| Compound | Space group | Case | Functional | Remark | Energy of substitution [eV] |
|---|---|---|---|---|---|
| Ti3Nb3Ge4 | C2 | Ga substituting for Ge (site 2 of 3), 1 in every 12 substituted | PBEsol | - | 0.4 |
| Ca5Cu2Cd | Fmmm | Al substituting for Cd, 1 in every 4 substituted | HSE06 | - | 0.2 |
| CuHfNS | R-3m | O substituting for S, 1 in 8 | HSE06 | - | -0.6 |
| Sc3RhAl3Si2 | P-62m | Cd substituting for Al, 1 in every 9 substituted | r2SCAN | - | 0.9 |
| Tl2InTiCl6 | R-3 | Pt substituting for Ti, 1 in 4 | MS-PBEl | doubtful: it includes the strain energy of another functional's geometry | 4.7 |
| In2Ga6P7As | R3m | Hg substituting for Ga (site 6 of 6), 1 in every 18 substituted | WC | doubtful: it includes the strain energy of another functional's geometry | 1.6 |
| tin(IV) sulfide | I41/amd | C substituting for S, 1 in every 16 substituted | MACE-MPA-0 (machine-learned potential) | - | 4.6 |
| Pt2CuIn4 | R-3m | Ag substituting for Pt, 1 in every 8 substituted | HSE06 | - | 1.6 |
| Ca2TaIr4Ga3 | C222 | Hg substituting for Ga (4-fold site), 1 in 9 | MACE-MPA-0 (machine-learned potential) | - | 1.9 |
| Y5Sc4In4 | P-1 | Hf substituting for Sc, 1 in every 8 substituted | PBEsol | - | 0.4 |
| NbCoAl5 | P4/mmm | Ir substituting for Co, 1 in every 4 substituted | HSE06 | - | -1.6 |
| Y3ScO6 | Cmc21 | Al substituting for Sc, 1 in every 4 substituted | HSE06 | doubtful: two programs disagree under PBEsol | 1.3 |
| WMo3S2Se6 | Pmm2 | Fe substituting for Mo (site 2 of 3), 1 in every 6 substituted | PBEsol | doubtful: it includes the strain energy of another functional's geometry | 2.6 |
| cubic perovskite KTO | - | Re substituting for Ta, 1 in every 7 substituted | MACE-MPA-0+D3(BJ) (machine-learned potential) | - | 5.0 |
| La2Cd2PSbO2 | P4mm | N substituting for O, 1 in 8 | r2SCAN | - | 4.2 |
| arsenic(III) oxide | C2 | Sn substituting for As, 1 in every 12 substituted | r²SCAN+rVV10 | doubtful: it includes the strain energy of another functional's geometry | 0.7 |